Task: estimate the DD-PBE0 on HSE06 geometries result for the (Ga_Zr–Ge_Zr) defect complex in monoclinic zirconium dioxide (charge 0, spin 1/2, about C1 symmetry, nucleus: Zr with 7 O at 2.02 to 2.37 Å, 2.37 Å from the atom with the most spin) (remark: a lower, rearranged state exists; the sign means little, as η is near 1).
Answer: ⁹¹Zr nuclear quadrupole coupling constant (NQCC) -49.3 MHz